DFT-r2SCAN gives KCu₂TaSe₄ [Ama2] a r2SCAN electronic dielectric constant of 5.57.